First-principles data

When monoclinic Rb₃UPu₂Se₆ in C2/m is calculated with r2SCAN+rVV10, the mean electron effective mass is 11.00 m_e.